First-principles data

## monoclinic MnNiSe<sub>4</sub> [#10]
r2SCAN+rVV10 results
ρλ figure of merit along the worst transport axis: 28.1 ×10⁻¹⁶ Ω m²
degree of transport spin polarisation: 62 %

## orthorhombic Hf<sub>2</sub>SeS<sub>2</sub> [#71]
r2SCAN results
ρλ figure of merit along the worst transport axis: 36.0 ×10⁻¹⁶ Ω m²